Computed values

When TS1 (GeH3-SnH3 + HF, Ge–Sn cleavage, GeSn cluster model, aq.) (3 further explicit waters, etchant at 1 mol/L, direct path with no adduct; at this point: Ge-F forms, Ge-Sn breaks and 2 H transfers) is calculated with B3LYP-D4/C-PCM, the length of the Ge–Sn bond to the leaving group is 3.834 Å, the unsigned wavenumber of the imaginary mode is 126 cm-1, the length of the forming Ge–F bond is 1.837 Å and the angle between the forming bond and the leaving-group bond is 167 deg.

When intermediate IM2 in the Ge-Sn bond-breaking reaction of HF2⁻(aq) with the GeSn model cluster GeH2(OH)-SnH3 (3 further explicit waters, etchant at 1 mol/L, direct path with no adduct; at this point: with the bond broken and a new group on the center) is calculated with B3LYP-D4/C-PCM, the length of the Ge–Sn bond to the leaving group is 4.669 Å.

When the first intermediate in the aqueous cleavage of the Ge-Sn bond of Ge(OH)3-SnH3 (a cluster model of GeSn) by HF (3 further explicit waters, etchant at 1 mol/L, associative path; at this point: adduct) is calculated with B3LYP-D4/C-PCM, the length of the Ge–Sn bond to the leaving group is 2.620 Å, the internuclear separation R(Ge–F) of the new bond is 1.972 Å and the angle of the new bond relative to the bond to the leaving group is 88 deg.

We ran B3LYP-D4/C-PCM on the second activated complex formed as water breaks the Ge–Sn bond of GeF3-SnH3 (a cluster mimicking GeSn) in an aqueous medium (3 further explicit waters, in pure water, associative path; at this point: Ge-Sn breaks and 2 H transfers) and found that its length of the Ge–Sn bond to the leaving group is 3.803 Å and its unsigned wavenumber of the imaginary mode is 60 cm-1.